When the (110) surface plane of RhNiP (P4/nmm) (spin-unpolarized) is calculated with DFT (r2SCAN), the work function is 4.8 eV.
When Sr16BeZn7P16 (P1) is calculated with DFT (r2SCAN), the bulk modulus is 42 GPa.
When the (001) surface plane of YBa$_5$O$_6$ (C2/m) is calculated with DFT (r2SCAN), the surface energy is 0.4 J/m².
We ran DFT (r2SCAN) on ScNdSb (I4/mmm) and found that its shear modulus is 37 GPa and its Young's modulus is 93 GPa.
When NbCaO$_4$ (P$\bar{1}$) is calculated with DFT (r2SCAN), the bulk modulus is 98 GPa.
We ran r²SCAN+rVV10 on the (01-12) surface of MgSiF6 (R-3) and found that its surface energy is 0.6 J/m².
When Ag$_2$SiS$_3$ (Cmc2$_1$) is calculated with DFT (r2SCAN), the formation energy is -0.5 eV per atom.
We ran PET-MAD on the (112) surface plane of Fe$_2$MoB$_4$ (Immm) and found that its adsorption energy of whole N2 by a learned potential, which relaxed the structures is -0.77 eV.
We ran DFT (r2SCAN) on the (01$\bar{1}$1) surface plane of GaIn$_2$Pd$_2$ (P$\bar{3}$m1) (remark: on (01−11), S next to In and Pd, H to Pd) and found that its energy of H2S's fragments side by side in r2SCAN is -0.62 eV.
We ran HSE06+D3 on SnBi$_2$S$_4$ (R$\bar{3}$m) and found that its calculated least direct gap is 0.96 eV, its calculated band gap with spin-orbit coupling is 0.36 eV, its density is 6.45 g/cm³ and its energy above competing phases is 61 meV/atom. Experiment gives SnBi2S4 (hexagonal) a band gap of 0.54 eV.
We ran r²SCAN+rVV10 on CsTeSe3 (P21/c) and found that its formation energy is -0.6 eV per atom.
When CdHg$_2$Te$_2$Se (Imm2) is calculated with r²SCAN+rVV10, the formation energy is -0.3 eV per atom.
We ran r²SCAN+rVV10 on SnHPO$_4$ (P2$_1$/c) and found that its net magnetic moment is 0.0 μB per atom.
We ran DFT-PBEsol on TaZrSi (Pnma) and found that its formation energy is -0.8 eV per atom.
We ran DFT (r2SCAN) on the (0001) surface plane of corundum-type Nb$_2$Mg$_4$O$_9$ and found that its ionization potential is 5.7 eV.
We ran r²SCAN+rVV10 on the (10$\bar{1}$1) surface plane of Al$_5$Ba (P6/mmm) and found that its surface energy is 1.0 J/m².